{"compound": "L12 MgPt3", "method": "r²SCAN", "G [GPa]": 85, "elastic modulus [GPa]": 224}
{"compound": "C8 Nb15 Sb1", "space_group": "Cm", "method": "r²SCAN", "G [GPa]": 103, "elastic modulus [GPa]": 265}
{"compound": "Ga8 In1 Pd16 Zr7", "space_group": "Fm-3m", "method": "GGA-PBEsol", "G [GPa]": 12, "elastic modulus [GPa]": 36}
{"compound": "La2 Mn2 O3 Se2", "space_group": "I4/mmm", "method": "r²SCAN", "G [GPa]": 45, "elastic modulus [GPa]": 114}
{"compound": "Ca3 Pb2 Pd2", "space_group": "Pbcm", "method": "r²SCAN", "G [GPa]": 22, "elastic modulus [GPa]": 59}
{"compound": "Ge10 Sc11", "space_group": "I4/mmm", "method": "r²SCAN", "G [GPa]": 57, "elastic modulus [GPa]": 142}
{"compound": "PbTi2O6", "space_group": "Pbcn", "method": "r2SCAN+rVV10", "G [GPa]": 77, "elastic modulus [GPa]": 203}
{"compound": "B2 Co5 Mn2 Si1", "space_group": "P4/mbm", "method": "r²SCAN", "G [GPa]": 132, "elastic modulus [GPa]": 334}
{"compound": "Ba2 Bi1 Fe1 S5", "space_group": "Pnma", "method": "r2SCAN+rVV10", "G [GPa]": 21, "elastic modulus [GPa]": 52}
{"compound": "As5 La6 Te1", "space_group": "C2/m", "method": "r2SCAN+rVV10", "G [GPa]": 42, "elastic modulus [GPa]": 106}
{"compound": "In2 S1 Se2", "space_group": "I41md", "method": "r²SCAN", "G [GPa]": 9, "elastic modulus [GPa]": 24}
{"compound": "N2 Sr1 Zn2", "space_group": "P-3m1", "method": "r²SCAN", "G [GPa]": 83, "elastic modulus [GPa]": 203}
{"compound": "As2 Ba2 Zn1", "space_group": "Ibam", "method": "r2SCAN+rVV10", "G [GPa]": 22, "elastic modulus [GPa]": 57}
{"compound": "Te6 Zr5", "space_group": "P-3m1", "method": "r2SCAN+rVV10", "G [GPa]": 47, "elastic modulus [GPa]": 118}
{"compound": "Li1 O4 P1 Rb2", "space_group": "Cmc21", "method": "r2SCAN+rVV10", "G [GPa]": 17, "elastic modulus [GPa]": 45}
{"compound": "LaMg4Ag2", "space_group": "P42/mnm", "method": "r2SCAN+rVV10", "G [GPa]": 23, "elastic modulus [GPa]": 61}
{"compound": "Cd1 O1 Sr3", "space_group": "P4/mmm", "method": "r2SCAN+rVV10", "G [GPa]": 23, "elastic modulus [GPa]": 57}
{"compound": "Co1 Ga7 Mo8 O32", "space_group": "Fmm2", "method": "r2SCAN+U", "G [GPa]": 106, "elastic modulus [GPa]": 274}
{"compound": "Al1 Se6 Y3", "space_group": "Cmc21", "method": "r2SCAN+rVV10", "G [GPa]": 28, "elastic modulus [GPa]": 74}
{"compound": "Al2 B1 Fe2 La1", "space_group": "P4/mmm", "method": "r²SCAN", "G [GPa]": 78, "elastic modulus [GPa]": 184}
{"compound": "B2 Cr1 O6 Sc1", "space_group": "R-3", "method": "r2SCAN+U", "G [GPa]": 101, "elastic modulus [GPa]": 257}
{"compound": "Ba3 Bi4 Pt4", "space_group": "Immm", "method": "r²SCAN", "G [GPa]": 17, "elastic modulus [GPa]": 47}
{"compound": "B3 Fe1 Nb1", "space_group": "Cmcm", "method": "r²SCAN", "G [GPa]": 207, "elastic modulus [GPa]": 488}
{"compound": "Heusler Ru2VSi", "method": "r²SCAN", "G [GPa]": 149, "elastic modulus [GPa]": 379}
{"compound": "Co1 Ga1 Y1", "space_group": "Pnma", "method": "GGA-PBEsol", "G [GPa]": 47, "elastic modulus [GPa]": 123}
{"compound": "NaCeMo2O8", "space_group": "I-4", "method": "r2SCAN+U", "G [GPa]": 33, "elastic modulus [GPa]": 86}
{"compound": "N3 Sc1 Ti2", "space_group": "Immm", "method": "r²SCAN", "G [GPa]": 190, "elastic modulus [GPa]": 461}
{"compound": "Au17 Sr2", "space_group": "R-3m", "method": "r2SCAN+rVV10", "G [GPa]": 20, "elastic modulus [GPa]": 58}
{"compound": "Ag8 In7 Nb1 Se8 Te8", "space_group": "C2", "method": "r2SCAN+rVV10", "G [GPa]": 12, "elastic modulus [GPa]": 34}
{"compound": "S1 Te1 Tl1", "space_group": "P1", "method": "r2SCAN+rVV10", "G [GPa]": 11, "elastic modulus [GPa]": 28}
{"compound": "As3 Sr4", "space_group": "Pbam", "method": "r2SCAN+rVV10", "G [GPa]": 25, "elastic modulus [GPa]": 61}
{"compound": "Y3AgGa3", "space_group": "C2/m", "method": "r²SCAN", "G [GPa]": 46, "elastic modulus [GPa]": 116}